Simulation summary

## MoNbPdTa (space group F-43m, No. 216)
MS2 results
V/N: 16 Å3/atom

## In3LaTi2 (space group P4/mmm, No. 123)
DFT-PBEsol results
net spin moment: 0.1 μB/atom

## CRhV2 (space group P6_3/mmc, No. 194)
DFT-PBEsol results
elastic modulus C33: 484.0 GPa
elastic modulus C44: 88.99 GPa
Poisson's ratio (Hill): 0.306
isotropic aggregate V_P: 7.207 km s⁻¹
transverse sound velocity v_t of the polycrystalline aggregate: 3.808 km s⁻¹
Debye temperature Θ_D from the average sound velocity: 567.1 K

## Ag4Sb2Sr (space group R-3m, No. 166), uniaxial strain ∥ [11-20]: +3%
PET-OMat-S (machine-learned potential) results
ΔE vs. the undeformed cell: 2.443 meV atom⁻¹
longitudinal stress in uniaxial tension (+) or compression (−): 1.296 GPa